When the reaction Si-C + HCl → Si-Cl + H-C of one molecule with one Si-C bond in amorphous SiOCN with 11 at.% H (Si$_{40}$O$_{40}$N$_{18}$C$_{10}$H$_{14}$ model) (site selected as typical, Si–C distance 1.88 Å, first shell of 2 O and 2 C for the attacked Si, 2 H and 2 Si for the leaving C, Si–C–neighbor angles 106°, 107°, 120°) is calculated with r2SCAN+rVV10 (remark: not checked against measurements; the glass is a bond-switching model), the energy of the molecule beside the bond before it reacts (relative to the free gas and the empty glass) is -0.47 eV.
When the reaction Se-Se + HCl → Se-Cl + H-Se of one molecule with one Se-Se bond in amorphous As2Se3 (at one 2.36 Å bond picked for a low transition state, with the attacked Se bonded to 1 Se and 1 As, and the leaving Se to 1 Se and 1 As at an angle of 99° to the bond) is calculated with r2SCAN on r2SCAN+rVV10 geometries (remark: not checked against measurements; a learned potential made the glass), the energy of the molecule beside the bond before it reacts (relative to the free gas and the empty glass) is 0.50 eV.
We ran r2SCAN on r2SCAN+rVV10 geometries on the reaction Si-C + H2S → Si-SH + H-C of one molecule with one Si-C bond in hydrogenated amorphous silicon carbide (a-SiC:H, 42 at.% H, Si$_{40}$C$_{44}$H$_{60}$ cell) (one representative site: d(Si–C) = 1.9 Å, attacked Si neighbors 4 C, leaving C neighbors 2 H + 2 Si, ∠Si–C–X = 106°, 108°, 109° from this bond) (remark: not checked against measurements; the glass is a bond-switching model) and found that its energy of the molecule beside the bond before it reacts (relative to the free gas and the empty glass) is 0.84 eV.
When the reaction Al-N + H2 → Al-H + H-N of one molecule with one Al-N bond in a-Al$_{3}$O$_{3}$N (one representative site: d(Al–N) = 1.89 Å, attacked Al neighbors 1 O + 3 N, leaving N neighbors 4 Al, ∠Al–N–Al = 82°, 88°, 114° from this bond) is calculated with r2SCAN on r2SCAN+rVV10 geometries (remark: not checked against measurements; a learned potential made the glass; the search is unsure in glasses with a metal), the energy of the molecule beside the bond before it reacts (relative to the free gas and the empty glass) is 2.22 eV.
We ran PBE0-D3(BJ) on r2SCAN+rVV10 geometries on the reaction Si-O + CH3OH → Si-OCH3 + H-O of one molecule with one Si-O bond in hydrogen-free a-SiOC containing 9 at.% carbon (Si$_{42}$C$_{10}$O$_{64}$ cell) (one typical bond, r = 1.66 Å, θ(Si–O–Si) = 129°, nearest neighbors of attacked Si: 3 O and 1 C, of leaving O: 2 Si) (remark: not checked against measurements; the glass is a bond-switching model) and found that its energy of the molecule beside the bond before it reacts (relative to the free gas and the empty glass) is -0.59 eV.
When the reaction Mg-O + NH3 → Mg-NH2 + H-O of one molecule with one Mg-O bond in a-MgSiO$_{3}$ (one representative site: d(Mg–O) = 2.19 Å, attacked Mg neighbors 6 O, leaving O neighbors 1 Si + 3 Mg, ∠Mg–O–X = 90°, 90°, 99° from this bond) is calculated with PBE0-D3(BJ) on r2SCAN+rVV10 geometries (remark: not checked against measurements; a learned potential made the glass; other bonds change too; the search is unsure in glasses with a metal), the energy of the molecule beside the bond before it reacts (relative to the free gas and the empty glass) is -1.05 eV.
We ran r2SCAN+rVV10 on the reaction La-O + H2 → La-H + H-O of one molecule with one La-O bond in a-La$_{2}$O$_{3}$ (for one representative 2.41 Å La–O bond, attacked La coordinated by 7 O, leaving O by 3 La, at 104° and 122° to the breaking bond) (remark: not checked against measurements; a learned potential made the glass; other bonds change too; the search is unsure in glasses with a metal; includes a lasting rearrangement of the glass) and found that its energy of the molecule beside the bond before it reacts (relative to the free gas and the empty glass) is 0.51 eV.
We ran rev-vdW-DF2 on r2SCAN+rVV10 geometries on the reaction Si-N + CH3OH → Si-OCH3 + H-N of one molecule with one Si-N bond in a-Si$_{2}$N$_{2}$O (one bond picked for low TS energy, r = 1.73 Å, attacked Si coordination: 1 O + 3 N, leaving N coordination: 3 Si (93°, 156° to the bond)) (remark: not checked against measurements; a learned potential made the glass; other bonds change too) and found that its energy of the molecule beside the bond before it reacts (relative to the free gas and the empty glass) is 0.04 eV.
When the reaction B-N + HBr → B-Br + H-N of one molecule with one B-N bond in amorphous SiBCN with 8% H (modelled as Si28B24N54C8H10) (at one 1.47 Å bond picked for a low product, with the attacked B bonded to 3 N, and the leaving N to 3 B at angles of 96° and 118° to the bond) is calculated with rev-vdW-DF2 on r2SCAN+rVV10 geometries (remark: not checked against measurements; the glass is a bond-switching model; this glass's gap and easiest reactions may be those of defects), the energy of the molecule beside the bond before it reacts (relative to the free gas and the empty glass) is -0.35 eV.
We ran PBE0-D3(BJ) on r2SCAN+rVV10 geometries on the reaction Sn-O + NH3 → Sn-NH2 + H-O of one molecule with one Sn-O bond in a-SnO$_{2}$ (one typical site: 2.12 Å bond, attacked Sn with 6 O neighbors, leaving O with 4 Sn neighbors, angles to the bond 95°, 100° and 117°) (remark: not checked against measurements; a learned potential made the glass; other bonds change too; the search is unsure in glasses with a metal) and found that its energy of the molecule beside the bond before it reacts (relative to the free gas and the empty glass) is 1.62 eV.
We ran r2SCAN+rVV10 on the reaction Si-N + H2 → Si-H + H-N of one molecule with one Si-N bond in non-crystalline SiCN hydrogenated to 21 at.% H (cell formula Si$_{46}$N$_{32}$C$_{26}$H$_{28}$) (N bound to 3 Si is displaced from Si with 2 N and 2 C ligands, at a single representative 1.74 Å bond forming Si–N–Si angles of 90° and 129°) (remark: not checked against measurements; the glass is a bond-switching model; this glass's gap and easiest reactions may be those of defects) and found that its energy of the molecule beside the bond before it reacts (relative to the free gas and the empty glass) is 1.56 eV.
We ran r2SCAN on r2SCAN+rVV10 geometries on the reaction P-O + CH3OH → P-OCH3 + H-O of one molecule with one P-O bond in phosphosilicate glass with one P to eight Si (modelled as Si32P4O74) (at one 1.58 Å bond picked for a low transition state, with the attacked P bonded to 4 O, and the leaving O to 1 P and 1 Si at an angle of 137° to the bond) (remark: not checked against measurements; the glass is a bond-switching model) and found that its energy of the molecule beside the bond before it reacts (relative to the free gas and the empty glass) is -0.27 eV.
We ran r2SCAN on r2SCAN+rVV10 geometries on the reaction Hf-O + H2S → Hf-SH + H-O of one molecule with one Hf-O bond in a-HfSiO$_{4}$ (for one representative 2.02 Å Hf–O bond, attacked Hf coordinated by 6 O, leaving O by 3 Hf, at 113° and 147° to the breaking bond) (remark: not checked against measurements; a learned potential made the glass; other bonds change too; the search is unsure in glasses with a metal; includes a lasting rearrangement of the glass) and found that its energy of the molecule beside the bond before it reacts (relative to the free gas and the empty glass) is 0.94 eV.
We ran PBE0-D3(BJ) on r2SCAN+rVV10 geometries on the reaction Se-Se + HBr → Se-Br + H-Se of one molecule with one Se-Se bond in a-GeSe$_{2}$ (at one 2.34 Å bond picked for a low transition state and for a low product, with the attacked Se bonded to 1 Se and 1 Ge, and the leaving Se to 1 Se and 1 Ge at an angle of 101° to the bond) (remark: not checked against measurements; a learned potential made the glass; counted from a lower form of the glass) and found that its energy of the molecule beside the bond before it reacts (relative to the free gas and the empty glass) is -0.53 eV.
When the reaction Al-O + HBr → Al-Br + H-O of one molecule with one Al-O bond in amorphous Al2SiO5 (at one 1.92 Å bond picked for a low transition state and for a low product, with the attacked Al bonded to 5 O, and the leaving O to 3 Al at angles of 124° and 127° to the bond) is calculated with PBE0-D3(BJ) on r2SCAN+rVV10 geometries (remark: not checked against measurements; a learned potential made the glass; the search is unsure in glasses with a metal), the energy of the molecule beside the bond before it reacts (relative to the free gas and the empty glass) is -0.62 eV.
When the reaction Si-O + H2S → Si-SH + H-O of one molecule with one Si-O bond in organosilicate glass (SiCOH) with CH3/Si = 1/3 (Si$_{30}$C$_{10}$O$_{55}$H$_{30}$ model) (for one reaction site picked to give a low-energy product, where O joining 2 Si at 151° is displaced from Si bonded to 3 O and 1 C, breaking a 1.63 Å bond) is calculated with PBE0-D3(BJ) on r2SCAN+rVV10 geometries (remark: not checked against measurements; the glass is a bond-switching model), the energy of the molecule beside the bond before it reacts (relative to the free gas and the empty glass) is 0.03 eV.
When the reaction Zr-O + H2 → Zr-H + H-O of one molecule with one Zr-O bond in a-Zr$_{2}$Al$_{2}$O$_{7}$ (one reaction site selected for a low transition state, bond length 2.12 Å, 6 O on the attacked Zr, 2 Al and 1 Zr on the leaving O, angles to that bond at O of 108° and 130°) is calculated with r2SCAN on r2SCAN+rVV10 geometries (remark: not checked against measurements; a learned potential made the glass; the search is unsure in glasses with a metal), the energy of the molecule beside the bond before it reacts (relative to the free gas and the empty glass) is 0.49 eV.
We ran rev-vdW-DF2 on r2SCAN+rVV10 geometries on the reaction Si-N + H2 → Si-H + H-N of one molecule with one Si-N bond in amorphous Si4O5N2 (at one 1.84 Å bond picked for a low transition state and for a low product, with the attacked Si bonded to 3 O and 1 N, and the leaving N to 3 Si at angles of 110° and 142° to the bond) (remark: not checked against measurements; a learned potential made the glass) and found that its energy of the molecule beside the bond before it reacts (relative to the free gas and the empty glass) is 0.39 eV.
We ran r2SCAN on r2SCAN+rVV10 geometries on the reaction B-O + H2 → B-H + H-O of one molecule with one B-O bond in borosilicate glass with an atomic ratio B:Si = 4:15 (modeled as Si$_{30}$B$_{8}$O$_{72}$) (for one 1.37 Å B–O bond chosen for a low-energy transition state, attacked B bonded to 3 O, leaving O bonded to 1 B and 1 Si with a bond angle of 125°) (remark: not checked against measurements; the glass is a bond-switching model) and found that its energy of the molecule beside the bond before it reacts (relative to the free gas and the empty glass) is 0.01 eV.
When the reaction Ga-O + NH3 → Ga-NH2 + H-O of one molecule with one Ga-O bond in a-InGaZnO$_{4}$ (at a representative 1.84 Å Ga–O bond, with the attacked Ga coordinated by 4 O, and the leaving O by 2 Ga and 1 Zn at 118° and 122° to that bond) is calculated with r2SCAN on r2SCAN+rVV10 geometries (remark: not checked against measurements; a learned potential made the glass; other bonds change too; the search is unsure in glasses with a metal), the energy of the molecule beside the bond before it reacts (relative to the free gas and the empty glass) is 0.61 eV.
We ran r2SCAN+rVV10 on the reaction Sr-O + NH3 → Sr-NH2 + H-O of one molecule with one Sr-O bond in a-SrTiO$_{3}$ (at one 2.5 Å bond picked as typical, with the attacked Sr bonded to 8 O, and the leaving O to 1 Ti and 4 Sr at angles of 87°, 95°, 104° and 105° to the bond) (remark: not checked against measurements; a learned potential made the glass; other bonds change too; the search is unsure in glasses with a metal) and found that its energy of the molecule beside the bond before it reacts (relative to the free gas and the empty glass) is 0.36 eV.
We ran rev-vdW-DF2 on r2SCAN+rVV10 geometries on the reaction Si-Si + NH3 → Si-NH2 + H-Si of one molecule with one Si-Si bond in a-SiO_x with x = 1.75 (simulation cell: Si$_{40}$O$_{70}$) (reaction at one typical bond 2.31 Å long, with 3 O and 1 Si around the attacked silicon and 3 O and 1 Si around the outgoing one, whose remaining bonds lie 104°, 112° and 113° from the reacting bond) (remark: not checked against measurements; the glass is a bond-switching model; other bonds change too) and found that its energy of the molecule beside the bond before it reacts (relative to the free gas and the empty glass) is 0.48 eV.